DFT results

ferroelectric orthorhombic Hf0.5Zr0.5O2 (space group Pca21) with 3.12% of the anion sites occupied by N and 3.12% by F, unstressed, one Hf16Zr16O60N2F2 SQS, uniform polarization inversion, polar → tetragonal → reversed polar; r²SCAN (remark: not checked against measurements); barrier height for polarization switching: 65.8 meV per formula unit; relative energy of the reversed state (initial state = 0, dopants not redistributed): 0.8 meV per formula unit; spontaneous polarization Ps (half the switched charge along c): 49.2 μC/cm²
amorphous In-Ga-Zn oxide (In:Ga:Zn = 5:1:6), O atom (bonded to 2 In and 2 Zn at 1.95 to 2.25 Å), defect-free, quenched sample 7; LAK on r2SCAN geometries (remark: such values missed their lab check; a learned potential made the glass); NQCC C_Q for ¹⁷O: -1.85 MHz
Si adatom on Ru(10-11), Si areal density 1.5 nm⁻², minimum-energy site; rev-vdW-DF2 (remark: this method missed its lab check on pure metals); E_ads(Si) with μ_Si from bulk Si, negative if exothermic: -1.82 eV
substitutional P at the Al site of the Σ5 (210)[001] symmetric tilt grain boundary in CsCl-type RuAl, on the Al site under the strongest compression, 1 solute/1.19 nm²; r²SCAN (remark: not checked against measurements); E_seg vs. substitutional solute in bulk RuAl (E_seg < 0: segregation favored): -0.84 eV
surface-bound CH3Br on silicon-terminated Mo5Si3(110); r2SCAN+rVV10//rev-vdW-DF2 (remark: the same calculation in rev-vdW-DF2 missed its lab check); adsorption energy, with more negative values meaning stronger binding: -0.69 eV; energy of formation from CH4(g), HBr(g) and H2(g): 0.16 eV
5-atom Pt nanocluster on β-Si3N4(10-10) whose surface holds 4.5 NH2 and 4.5 NH per nm², lowest-energy 3D or upright configuration; r2SCAN+rVV10 (remark: an atom lies within the surface); shortest Pt-Pt bond length in the cluster: 2.45 Å; shortest bond length to surface N: 2.08 Å; Q_Bader of the cluster: -0.62 e; Hirshfeld net spin population N↑ − N↓ of the cluster: 0.0 μB; metal–support adhesion energy of the whole cluster, with the free cluster held in its adsorbed shape (positive if bound): 6.77 eV
HZO (HfZrO4) in Pc, monoclinic, H–Ga defect pair (H_i–Ga_Hf), polar orthorhombic phase, Hf and Zr in alternate (001) planes, charge -1, spin 1/2, about C1 symmetry, nucleus: O with 1 Ga at 1.87 Å, 1 Hf at 2.08 Å and 1 Zr at 2.13 Å, 1.87 Å from the atom with the most spin; r2SCAN on HSE06 geometries (remark: this charge is never the stable one; in a test radical the isotropic part was over 25% off the all-electron value); isotropic part of the ¹⁷O hyperfine tensor: -57.4 MHz; anisotropic part b of the ¹⁷O hyperfine interaction (A∥ = a_iso + 2b): -8.98 MHz
SiClI2* → SiClI* + I* on the Sc/Si-terminated ScSi(010) surface (lattice constants c < a < b); r2SCAN+rVV10//rev-vdW-DF2 (remark: not checked against measurements); reaction energy relative to isolated adsorbed species, without coadsorbate interactions: -1.14 eV
wurtzite gallium nitride in P63mc, hexagonal, Zn–Mg defect pair (Zn_Ga–Mg_Ga), total magnetization (μB): 1 for q = -1, 0 for q = -2; DD-r2SCAN + one-dimensional multiphonon theory with HSE06 coupling (remark: the pair isn't bound at some charges; from an extrapolated curve; other routes probably dominate; such values missed their lab check badly, and real capture can be far faster); direct nonradiative multiphonon hole capture cross section at room temperature, initial charge state -2: 2.7e-16 cm²
one extra Sc atom in amorphous SiC:H containing 42% H, EF = (E_VBM + E_CBM)/2; DD-PBE0 on r2SCAN geometries (remark: not checked against measurements; the glass is a bond-switching model; no lower charge was tried; charge or spin leaves the guest in some cells); stable charge state q: 0.00 e
the Si adatom on Si-terminated C11b MoSi2(112), top atoms shifted to the lowest form found in the cut's own cell; r²SCAN (remark: this method missed its lab check on pure metals' adatoms; may depend on the cell's size; this form of the face wouldn't be stable in equilibrium); migration energy perpendicular to [11-1]: 0.74 eV
titanium carbide (TiC) in Fm-3m, cubic, interstitial Sn; r²SCAN (remark: not checked against measurements; it pushes an atom of C off its site); E_sol(Sn) vs. bulk Sn: 9.60 eV
Hf on Si's site near the interface of monoclinic HfO2(001) on amorphous SiO2, 1.6 Å into the amorphous SiO2 from interface 2, at a site bonded to 4 O, Fermi level at the VBM of monoclinic HfO2, against hcp Hf and Si; HISS (remark: one site in one model; includes a wider rearrangement of the stack; not converged with the cell's size; a hybrid's energy for a metal is a doubtful reference; not checked against measurements); formation energy, charge state -2: 12.96 eV
strontium oxide (SrO) in Fm-3m, cubic, decohesion between adjacent (210) planes, cleaved between atomic layers 1.15 Å apart, each surface terminated by both Sr and O; r2SCAN+rVV10 on r2SCAN geometries (remark: not checked against measurements); ideal work of separation W_sep to create two unrelaxed surfaces: 2.68 J m⁻²; critical stress σc for rigid cleavage, estimated at the r²SCAN peak-stress opening: 14.5 GPa
Hf0.5Zr0.5O2/SiO2 bilayer on (001) silicon, Si atom (bonded to 4 O at 1.61 to 1.64 Å; 4.3 Å from the defect's centre; 2.5 Å into the amorphous SiO2 from the Si/SiO2 interface at the channel's lower face) at interstitial H (charge -1; 1.8 Å into the amorphous SiO2 from the SiO2/Hf0.5Zr0.5O2 interface nearest the channel's lower face) in a stack; HSE (remark: one small model of the interface); ground-state intrinsic atomic orbital charge q_IAO of Si: 1.77 e
amorphous ternary oxide containing gallium and zinc in a mole ratio of 5 to 1, Ga atom (bonded to 4 O; 3.69 Å from the defect) at an O vacancy (charge 0; the missing O was bonded to 3 Ga; nearest metals Ga at 1.4 Å, Ga at 1.6 Å, Ga at 2.6 Å, Ga at 3.3 Å and Ga at 3.3 Å); HSE06 on r2SCAN geometries (remark: such values missed their lab check; a learned potential made the glass; includes a lasting rearrangement of the glass); ⁷¹Ga QCC (C_Q): -18.1 MHz
a Ga dangling bond (backed by three N) with added SH near the interface of SiO2 on the polar faces of GaN, 0.6 Å into the GaN from interface 1, the Ga face, (0001), of GaN against SiO2; HSE (remark: one site in one model; the site was built around H, so may be tight; a lower structure may be missing; the passivant also bonds to other atoms; its depth differs with its charge; not checked against measurements); energy released on binding a free SH radical, EF at the VBM of GaN: 1.08 eV
SiH4 on Si-terminated NiSi2(111) with a preadsorbed PF3 density of 1.7 × 10¹⁴ cm⁻², cell cross-section 1.15 nm^2; RPBE//rev-vdW-DF2 (remark: the same calculation in rev-vdW-DF2 missed its lab check on clean surfaces); adsorption energy, with more negative values meaning stronger binding: 0.10 eV; change in adsorbate binding energy from the clean surface (positive = weakened, negative = strengthened): 0.01 eV
Ir(C2H4)2Cp adsorbed on Ir(111) precovered with 1.9 (Cp) per nm², cell cross-section 1.61 nm^2; r2SCAN+rVV10//rev-vdW-DF2 (remark: the same calculation in rev-vdW-DF2 missed its lab check on clean surfaces; the layer has a lower arrangement that the search missed; it binds differently on the clean surface); change in adsorbate binding energy from the clean surface (positive = weakened, negative = strengthened): 0.17 eV
hexagonal lanthana, O–Ge defect pair (O_i–Ge_La), 0 charge state, S = 1/2, symmetry close to C1; PBEsol on HSE06 geometries (remark: this charge is never the stable one); total germanium spin population: 0.00 electrons; total lanthanum spin population: 0.01 electrons; total oxygen spin population: 0.99 electrons
CCHCHCHCC* dissociation into CCHCHCHC* and C* on Pt(111); RPBE//rev-vdW-DF2 (remark: not checked against measurements); reaction energy relative to isolated adsorbed species, without coadsorbate interactions: -0.21 eV
rhodium metal (Rh) in Fm-3m, cubic, decohesion at a (111) layer of calcium atoms substituting for rhodium, 4.0 Ca atoms/nm² (1 per 4 primitive surface cells), charge-neutral supercell, cleaved between atomic layers 2.19 Å apart, Ca on the relaxed cleavage surface; r²SCAN (remark: r2SCAN probably overstates the clean faces' magnetism); electron work function (of the face with Ca): 2.98 eV
amorphous In-Zn oxide (In:Zn = 1:2), H atom (neighbours Zn at 1.61 Å (which has 3 O); nearest O at 2.52 and 2.79 Å; H at 1.54 Å) at two interstitial H from a split H2 (charge 0; as one H on metal and a hydroxyl; the metals nearest to either H are Zn at 1.6 Å, Zn at 2.4 Å, Zn at 2.4 Å, Zn at 2.5 Å and In at 2.6 Å); HSE06 on r2SCAN geometries (remark: such values missed their lab check, which had only other elements; a learned potential made the glass); ²H NMR quadrupolar coupling parameter C_Q: 0.053 MHz; EFG asymmetry parameter η: 0.27
iridium monosilicide (IrSi) in Pnma, orthorhombic, Br_i diffusion, resting configuration: Br substituting for Si, displaced Si atom pushed off its site, minimum-diffusivity direction [001]; PBEsol + harmonic transition-state theory on rescaled r2SCAN geometries and vibrations (remark: not checked against measurements; the lowest interstitial has a host atom off its site, which may take a high barrier to reach; the small cell strains the interstitial, raising its energy; the small cell strains the saddle, raising its energy; most of the impurity would be trapped at vacancies, so a measured diffusivity would be lower); log10 of the diffusion coefficient in m²/s at 100 °C: -29.8; log10 of the diffusion coefficient in m²/s at 400 °C: -19.7; log10 of the diffusion coefficient in m²/s at 800 °C: -15.1; diffusion activation energy Q (from the slope of the Arrhenius plot at 400 °C): 1.66 eV; common logarithm of the diffusion frequency factor D₀ in m²/s at 400 °C: -7.3
α-Al2O3 in R-3c, F on O's site next to Hf on Al's site, charge +1, spin 1/2, about C1 symmetry, nucleus: Al with 6 O at 1.81 to 1.99 Å, 3.55 Å from the atom with the most spin; DD-PBE0 on HSE06 geometries; e²qQ/h of ²⁷Al: -4.64 MHz; site spin magnetisation (Voronoi-cell integration): 0.005 electrons
3C-silicon carbide, H–C defect pair (H_i–C_Si), 3C polytype, charge 0, spin 1/2, about C3v symmetry, nucleus: C with 3 C at 1.57 Å and 1 H at 1.65 Å, part of the defect and with the most spin; HSE; principal ¹³C hyperfine coupling constant of smallest magnitude: 34.8 MHz; principal ¹³C hyperfine coupling constant of intermediate magnitude: 34.8 MHz; largest-magnitude principal value of the ¹³C hyperfine tensor: 190 MHz; core polarisation term of the ¹³C isotropic HFCC: -62.6 MHz
gas-phase reaction MoCp2 + SiF(OH)(OSiH3)2 → MoH(OSiF(OSiH3)2)Cp2, second reactant: a molecular model of a silanol beside a fluoride; surface modeled: silica; PBE0-D3(BJ)//ωB97X-D3(BJ) (remark: not checked against measurements); ΔH of reaction at 298 K: -125.3 kJ mol⁻¹
luzonite-type AlGa3As4, interstitial Cr, ordered alloy; DD-RSH-CAM (remark: a lower state may be missing; a less sure level; a charge may not be stable; this method missed its lab check on levels); zero-phonon line for electron capture in charge state +2: 1.69 eV; dFC (electron capture, initial charge state +2): 0.27 eV; emission maximum assuming radiative electron capture by a center of charge +2: 1.42 eV; free-to-bound emission linewidth at room temperature (electron capture in charge state +2): 0.29 eV
monoclinic hafnia, Si–Si defect pair (Si_Hf–Si_Hf), total magnetization (μB): 1 for q = -1, 0 for q = -2; HISS (remark: one charge is never the lowest (negative U); the host also self-traps holes; such values missed their lab check); vertical PL energy, valence band hole captured by the defect at q = -2: 4.10 eV
reaction NH2OH + SiH4 → SiH3(ONH2) + H2 in aqueous solution, purely implicit solvation in pure water, undissociated molecules at 1 M; ωB97M-V/C-PCM//B3LYP-D4 (remark: checked against only a few measurements); reaction free energy at 25 °C: -50.1 kJ mol⁻¹
second activated complex formed as H3PO4 splits the indium–nitrogen bond of In(OH)2(H2O)-NH2 (a cluster mimicking InN) in aqueous solution, 3 further explicit waters, etchant at 1 mol/L, a path on which the metal first binds the new group; at this point: In-O forms; B3LYP-D4/C-PCM; In-N bond distance (bond to the leaving group): 2.203 Å; imag. freq. (abs. value): 67 cm⁻¹; length of the partially formed In-O bond: 2.812 Å; attack angle relative to the bond to the leaving group: 77 degrees
tantalum (Ta) in Im-3m, cubic, N at a vacancy trap site, N coordination: 6 Ta, incl. E_f(vacancy), N source: N2 gas; RPBE on rescaled r2SCAN geometries (remark: not checked against measurements); E_sol (no ZPE): 0.40 eV; E_sol incl. r2SCAN ZPE: 0.43 eV